DFT results

r2SCAN predicts that CoAl [Pm-3m] (under a constant hydrostatic pressure of 4 GPa, in tension along [100], other stresses relaxed, stress and strain counted from the hydrostatic state) (remark: run without spin, though a magnetic state lies lower at the highest stress; past the first instability in r2SCAN) has a transverse strain (along [010], at 27.5% tensile strain) of -7.7 %, a transverse strain (along [010], at 30% tensile strain) of -8.3 %, a transverse strain (along [010], at 32.5% tensile strain) of -8.7 %, a transverse strain (along [010], at 35% tensile strain) of -9.1 %, a transverse strain (along [010], at 37.5% tensile strain) of -9.5 % and a transverse strain (along [010], at 40% tensile strain) of -9.8 %. r2SCAN gives titania [I4₁/amd] (anatase-type lattice, tensile strain along [110] under uniaxial stress, other stresses relaxed) (remark: past the first instability in r2SCAN) a transverse strain (along [001], at 37.5% tensile strain) of -9.3 %, a transverse strain (along [001], at 40% tensile strain) of -9.8 %, a transverse strain (along [001], at 42.5% tensile strain) of -10.3 %, a transverse strain (along [001], at 45% tensile strain) of -10.7 %, a transverse strain (along [001], at 47.5% tensile strain) of -11.2 % and a transverse strain (along [001], at 50% tensile strain) of -11.8 %. r2SCAN predicts that rhenium [P6₃/mmc] ([0001] tensile deformation with full transverse and shear relaxation) (remark: in r2SCAN the structure is unstable, or nearly so, even before it's strained) has a transverse strain (perpendicular to the load and to [2-1-10], at 1% tensile strain) of -0.2 %, a transverse strain (perpendicular to the load and to [2-1-10], at 2.5% tensile strain) of -0.5 %, a transverse strain (perpendicular to the load and to [2-1-10], at 5% tensile strain) of -1.0 %, a transverse strain (perpendicular to the load and to [2-1-10], at 7.5% tensile strain) of -1.4 %, a transverse strain (perpendicular to the load and to [2-1-10], at 10% tensile strain) of -1.8 % and a transverse strain (perpendicular to the load and to [2-1-10], at 12.5% tensile strain) of -2.2 %. r2SCAN predicts that nickel trialuminide [Pnma] (Fe3C-type structure (c < a < b), uniaxial tension along [100]) has a transverse strain (perpendicular to the load and to [010], at 15% tensile strain) of -4.9 %. r2SCAN gives niobium metal [Im3̄m] ([111] tensile deformation with full transverse and shear relaxation) a transverse strain (along [1-10], at 25% tensile strain) of -6.8 % and a transverse strain (along [1-10], at 27.5% tensile strain) of -7.2 %. r2SCAN predicts that an ordered alloy with Mn on 1 of 16 Mo sites in molybdenum [Im3̄m] (neutral Mo₁₅Mn supercell, space group Pm-3m, uniaxial tension along [100], transverse stresses relaxed) has a transverse strain (perpendicular to the load and to [010], at 13.4% tensile strain) of -3.7 %, a transverse strain (perpendicular to the load and to [010], at 15% tensile strain) of -4.3 % and a transverse strain (perpendicular to the load and to [010], at 17.5% tensile strain) of -5.3 %. r2SCAN predicts that hafnium disilicide [Cmcm] (C49 structure, axes c < a < b, in tension along [001], other stresses relaxed) (remark: past the first instability in r2SCAN) has a transverse strain (perpendicular to the load and to [100], at 12.5% tensile strain) of -3.3 %, a transverse strain (perpendicular to the load and to [100], at 15% tensile strain) of -3.7 %, a transverse strain (perpendicular to the load and to [100], at 17.5% tensile strain) of -4.0 %, a transverse strain (perpendicular to the load and to [100], at 20% tensile strain) of -4.2 %, a transverse strain (perpendicular to the load and to [100], at 22.5% tensile strain) of -4.5 % and a transverse strain (perpendicular to the load and to [100], at 25% tensile strain) of -4.8 %. r2SCAN predicts that AlSb [F-43m] (in tension along [100], other stresses relaxed) has a transverse strain (perpendicular to the load and to [010], at 15% tensile strain) of -3.6 %, a transverse strain (perpendicular to the load and to [010], at 17.5% tensile strain) of -3.9 %, a transverse strain (perpendicular to the load and to [010], at 20% tensile strain) of -4.2 %, a transverse strain (perpendicular to the load and to [010], at 22.5% tensile strain) of -4.5 %, a transverse strain (perpendicular to the load and to [010], at 25% tensile strain) of -4.8 % and a transverse strain (perpendicular to the load and to [010], at 27.5% tensile strain) of -5.1 %.